- rutile-type RuO$_2$, substitutional Zr on the Ru site, 1 out of 8: SOGGA substitution energy E$_{sub}$ -5.8 eV
- Ga$_2$SeS in No. 160, substitutional I on the Se site, 1 out of 7: rev-vdW-DF2 substitution energy E$_{sub}$ 1.5 eV
- Sr5RhAg2 in P-1, Ru substituting for Rh, 1 in 4: DFT-LDA (remark: doubtful: it includes the strain energy of another functional's geometry) substitution energy E$_{sub}$ 1.8 eV
- NaBiZr$_2$O$_6$ in No. 146, substitutional Pb on the Bi site, 1 out of 4: DFT (PBEsol) substitution energy E$_{sub}$ 1.3 eV
- chalcopyrite ZnSiAs$_2$ in No. 122, substitutional Ni on the Zn site, 1 out of 8: vdW-DF (remark: doubtful: it includes the strain energy of another functional's geometry) substitution energy E$_{sub}$ 1.4 eV
- Nb4O5 in P42/nmc, Zr substituting for Nb, 1 in 16: optPBE-vdW (remark: doubtful: it includes the strain energy of another functional's geometry) substitution energy E$_{sub}$ -1.2 eV
- Hg$_5$Zn$_2$Se$_2$Te$_5$ in No. 8, substitutional In on the Hg site (site 5 of 5), 1 out of 15: MACE-MPA-0 (machine-learned potential) substitution energy E$_{sub}$ -0.1 eV
- W$_2$As$_3$ in No. 12, substitutional Zn on the W site (8-fold site), 1 out of 12: PET-MAD-S 1.6 (machine-learned potential) substitution energy E$_{sub}$ 1.4 eV
- Ta$_4$Nb$_4$AsP$_7$ in No. 8, substitutional Hf on the Ta site (site 2 of 4), 1 out of 8: WC (remark: doubtful: it includes the strain energy of another functional's geometry) substitution energy E$_{sub}$ -0.3 eV
- Sc2TiO5 in Cmc21, Ca substituting for Sc (site 1 of 2), 1 in 12: DFT (PBEsol) substitution energy E$_{sub}$ 4.3 eV
- rhombohedral BiFeO$_3$, substitutional Au on the Bi site, 1 out of 8: r2SCAN meta-GGA substitution energy E$_{sub}$ 4.3 eV
- TiWCN in No. 143, substitutional Nb on the Ti site (site 3 of 3), 1 out of 9: BEEF-vdW (remark: doubtful: it includes the strain energy of another functional's geometry) substitution energy E$_{sub}$ 0.1 eV
- K2MoO2S2 in C2/c, Sb substituting for S, 1 in 8: HSE06 hybrid DFT (remark: doubtful: it includes the strain energy of another functional's geometry) substitution energy E$_{sub}$ 3.1 eV
- Pd$_5$InSe in No. 123, substitutional Te on the Se site, 1 out of 4: r²SCAN-L (remark: doubtful: it includes the strain energy of another functional's geometry) substitution energy E$_{sub}$ -0.2 eV
- Ca$_2$SnO$_4$ in No. 55, substitutional Sc on the Ca site, 1 out of 8: BLYP (remark: doubtful: it includes the strain energy of another functional's geometry) substitution energy E$_{sub}$ 0.1 eV
- Nb$_3$WSeTe$_7$ in No. 8, substitutional Sb on the Nb site (site 2 of 3), 1 out of 9: rVV10 substitution energy E$_{sub}$ 2.7 eV
- TaSn$_2$S$_4$Se$_2$ in No. 164, substitutional Ga on the Sn site, 1 out of 8: r²SCAN+D3(BJ) substitution energy E$_{sub}$ 0.2 eV
- 2H-CuAlO$_2$, substitutional Bi on the Cu site, 1 out of 8: r²SCAN+D3(BJ)-ATM substitution energy E$_{sub}$ 1.4 eV
- ZrS2 in P63mc, Y substituting for Zr, 1 in 8: PET-OMat-S+D3(BJ) (machine-learned potential) substitution energy E$_{sub}$ 0.5 eV
- Sn3As2Se6 in P-3, Sb substituting for Sn (6-fold site), 1 in 9: DFT (PBEsol) substitution energy E$_{sub}$ 0.9 eV
- Cd$_2$SnSiAs$_4$ in No. 82, substitutional Pb on the Sn site, 1 out of 4: r2SCAN meta-GGA substitution energy E$_{sub}$ 0.6 eV
- ScTe in P63/mmc, Ta substituting for Sc, 1 in 16: r2SCAN meta-GGA (remark: doubtful: two programs disagree under PBEsol) substitution energy E$_{sub}$ 3.5 eV
- InSb-IV in No. 63, substitutional Cu on the In site (site 2 of 2), 1 out of 12: HSE06 hybrid DFT (remark: doubtful: it includes the strain energy of another functional's geometry) substitution energy E$_{sub}$ 0.9 eV
- NiAgCu$_2$ in No. 123, substitutional Al on the Ni site, 1 out of 8: PET-OMat-S (machine-learned potential) substitution energy E$_{sub}$ -1.2 eV
- SrY2Al9 in R-3m, Ba substituting for Sr, 1 in 4: DFT-LDA (remark: doubtful: it includes the strain energy of another functional's geometry) substitution energy E$_{sub}$ 0.0 eV
- A15 Nb3Si in Pm-3n, Mg substituting for Si, 1 in 8: mBEEF (remark: doubtful: it includes the strain energy of another functional's geometry) substitution energy E$_{sub}$ 2.4 eV
- HfNbTi$_3$C$_5$ in No. 160, substitutional Ta on the Ti site (site 3 of 3), 1 out of 12: r²SCAN+SOC (remark: doubtful: it includes the strain energy of another functional's geometry) substitution energy E$_{sub}$ 0.3 eV
- CaCuO2 in P4/mmm, Se substituting for O, 1 in 16: DFT (PBEsol) substitution energy E$_{sub}$ 4.2 eV
- MoPtNi2 in Pnma, Al substituting for Pt, 1 in 8: DFT (PBEsol) substitution energy E$_{sub}$ 0.2 eV
- Sc$_3$InS in No. 166, substitutional Bi on the In site, 1 out of 7: r²SCAN+D3(BJ) substitution energy E$_{sub}$ 0.4 eV
- Sc$_4$Ga$_3$Si in No. 25, substitutional Ge on the Si site, 1 out of 4: PET-OMat-S (machine-learned potential) substitution energy E$_{sub}$ -0.1 eV
- In2PSb in Pm, Al substituting for In (site 4 of 6), 1 in 12: HSE06 hybrid DFT substitution energy E$_{sub}$ -0.4 eV